DFT results

Task: estimate the r2SCAN meta-GGA result for an In atom (bonded to 6 O; 3.72 Å from the defect) at interstitial H (charge -1; as H on metal; nearest metals In at 1.7 Å, Zn at 2.2 Å, Ga at 3.0 Å, In at 3.1 Å and In at 3.5 Å) in amorphous In-Ga-Zn oxide (In:Ga:Zn = 10:1:1) (remark: such values missed their lab check, which had only other elements; a learned potential made the glass; usually not the lowest form at this charge; includes a lasting rearrangement of the glass).
Answer: ¹¹⁵In NQCC (C_Q) 294 MHz and electric field gradient asymmetry parameter 0.17

Q: What does DD-PBE0 on HSE06 geometries give for a Ca substitutional on Si (Ca_Si) in 4H-SiC (4H polytype, charge +1, spin 3/2, on the quasi-cubic site of Si, about Cs symmetry, nucleus: C with 4 Si at 1.87 to 1.90 Å, 2.79 Å from the atom with the most spin, mean of 3 alike) (remark: a state with opposed spins is lower; the ground state is unsure)?
A: The A_iso(¹³C) is 4.84 MHz, the b(¹³C) (where A∥ = a + 2b) is 2.02 MHz and the net spin within the atom's Voronoi cell is 0.054 electrons.

Q: What does r2SCAN meta-GGA give for a Sb substitutional on N (Sb_N) in trigonal tantalum nitride (Ta2N) (space group P-31m, #162) (lowest-energy inequivalent site, rich limits bounded by the elemental phases or spontaneous vacancy formation, competing compounds not considered) (remark: not checked against measurements)?
A: The solution energy of Sb under Ta-rich conditions, relative to bulk Sb is 6.97 eV and the solution energy of Sb under N-rich conditions, relative to bulk Sb is 10.06 eV.

Q: What does r2SCAN meta-GGA give for Si dangling bond back-bonded to two Si and one O near the Al2O3/Si(001) interface (0.6 Å into the Si from interface 1, the upper (001) face of Si against Al2O3, total charge -1, reaction: Si-H → H in one of that atom's back bonds) (remark: one path at one site in one model; a carrier stays in the bands, so the reacting atoms have another charge; only H's modes are counted, with one too many at the saddle; the same calculation in HSE06 missed its lab check)?
A: The zero-point energy correction to the forward activation energy, with hydrogen is -0.051 eV, the zero-point correction to the forward migration or reaction barrier for ²H is -0.036 eV, the ΔZPE of the reverse barrier with hydrogen is -0.020 eV, the zero-point shift of the backward barrier, ²H is -0.014 eV, the change in reaction energy due to zero-point energy, for hydrogen is -0.031 eV and the ΔZPE of reaction for D is -0.022 eV.

Q: What does DFT (PBEsol) give for the vacancy-Pd pair (v_Zr–Pd_Zr) in rock-salt ZrN (lowest-energy state along the hop path) (remark: a rival form or path lies close; not checked against measurements)?
A: The lowest eigenvalue of the elastic dipole tensor (positive for lattice expansion) is -3.1 eV, the middle principal value of the elastic dipole tensor Pij (positive = expands the crystal) is 2.3 eV and the highest principal component of the elastic dipole tensor, P_max (positive for expansion of the host) is 2.3 eV.

Task: estimate the r2SCAN meta-GGA result for a Ga atom (bonded to 4 O and 1 H; to 5 O without the defect; 1.98 Å from the defect) at an O vacancy holding two H (charge 0; as two H on metals; the missing O was bonded to 3 Ga; nearest metals Ga at 1.7 Å, Ga at 2.1 Å, Ga at 2.9 Å, Ga at 3.2 Å and Ga at 3.5 Å) in Ga2O3 (amorphous) (remark: such values missed their lab check; a learned potential made the glass).
Answer: ⁷¹Ga QCC (C_Q) 31.7 MHz and electric field gradient asymmetry parameter 0.33

Task: estimate the ωB97M-V//ωB97X-D3(BJ) result for the gas-phase dissociation La(OH)(OEt)2 → La(OH)(OEt) + OEt (remark: not checked against measurements; a structure keeps a stray imaginary mode).
Answer: 0 K bond dissociation energy 4.65 eV

Task: estimate the r²SCAN-D4/SMD//B3LYP-D4 result for the reaction of the F⁻ ion with Si(SiH3)3-H (a cluster model of Si) in water that breaks the Si-H bond (6 additional explicit water molecules, 1 M etchant, direct pathway without an adduct, not the lowest path found) (remark: this method missed its lab check).
Answer: ΔG‡ at 25 °C (maximum rise in G from the reactants or any prior minimum) 116.6 kJ mol⁻¹

Q: What does HISS give for interstitial H near the interface of pseudomorphic Al0.25Ga0.75As on GaAs(001) (0.1 Å into the GaAs from interface 1, bonded to 1 As + 1 Ga at charge +1, bonded to 1 Ga at charge -1) (remark: one site in one model; a metastable level in HSE06; the same calculation in HSE06 missed its lab check)?
A: The E(+1/0) − EV, with EV of GaAs is 1.41 eV and the E(0/-1) − EV, with EV of GaAs is 0.63 eV.

Task: estimate the detailed balance with unit sticking on RPBE//rev-vdW-DF2 result for HfF4 adsorbed on Hf/N-terminated HfN(100) (remark: the same calculation in rev-vdW-DF2 missed its lab check on binding energies).
Answer: log₁₀ of the desorption rate coefficient in s⁻¹ at 200 °C -4.0, log₁₀ of the desorption rate coefficient in s⁻¹ at 300 °C -0.4 and log₁₀ of the desorption rate coefficient in s⁻¹ at 400 °C 2.2

Q: What does RPBE give for one Ag adatom at the A step of Hf(0001), the step with a square microfacet (remark: the same calculation in r2SCAN+rVV10 missed its lab check on barriers; the program warned about an electronic state; the slab's magnetism may be an artefact)?
A: The ledge diffusion barrier, hopping at the foot of the step is 0.244 eV.

Task: estimate the PW6B95-D3(BJ)//ωB97X-D3(BJ) result for the reactant complex of the gas-phase oxidative addition Rh(C2H4)2(acac) + HF → RhH(C2H4)2(acac)F (singlet; acac: acetylacetonate) (remark: not checked against measurements).
Answer: enthalpy at 298 K with respect to the infinitely separated reactants -39.8 kJ mol⁻¹

Q: What does HSE06 hybrid DFT give for P on N's site beside a vacancy of N in free-standing monolayer h-BN (remark: depends on the cell's size; not checked against measurements)?
A: The formation energy when neutral (from black P and N2 gas) is 10.79 eV.

Task: estimate the HSE06 hybrid DFT result for the Si-Ga pair (Si_Ge–Ga_Ge) in rutile GeO2 (space group P4_2/mnm, #136) (charge +1, spin 1, about Cs symmetry, nucleus: O with 1 Si at 1.85 Å, 1 Ge at 2.07 Å and 1 Ga at 2.10 Å, 3.09 Å from the atom with the most spin).
Answer: net p-electron spin within the atom's projector augmented-wave sphere 0.662 electrons

Q: What does LAK on r²SCAN geometries give for an In atom (bonded to 5 O and 1 H; to 5 O without the defect; 1.88 Å from the defect) at interstitial H (charge -1; as H on metal; nearest metals Zn at 1.9 Å, In at 1.9 Å, Zn at 2.1 Å, Zn at 2.2 Å and In at 3.4 Å) in amorphous In-Ga-Zn-O (In:Ga:Zn = 2:1:3) (remark: such values missed their lab check, which had only other elements; a learned potential made the glass; usually not the lowest form at this charge; includes a lasting rearrangement of the glass)?
A: The ¹¹⁵In NQCC (C_Q) is 234 MHz.

Task: estimate the HSE06 ΔSCF on r²SCAN+rVV10 geometries result for a C atom (in C5H7O2; bonded to H and 2 C) of reacted acetylacetone (enol) (split into C5H7O2 (on Y) and H (on O)) on bixbyite Y2O3(111) fluorinated to 3.1 bridge-bonded F atoms nm⁻² (0.52 nm⁻² coverage) (remark: its lab check passed, but had no case like this; other products may be lower).
Answer: C 1s core ionization energy (relative to the vacuum level of the surface with no adsorbate, calibrated using one experimental peak) 289.13 eV